DFT results

monoclinic CaH6O10S2 (C2) by r²SCAN+rVV10 → density 2.06 g/cm³, cohesive energy 4.18 eV/atom
orthorhombic Eu2HN3Si (Immm) by r²SCAN → density 7.74 g/cm³, cohesive energy 4.63 eV/atom, states at Fermi level 0.62 per eV per atom
triclinic La2MgMoO6 (P-1) by r²SCAN+U → density 6.47 g/cm³, energy above competing phases -8 meV/atom
monoclinic AcAsOSe2 (P21/m) by r²SCAN → density 6.30 g/cm³, energy above competing phases 22 meV/atom, cohesive energy 4.60 eV/atom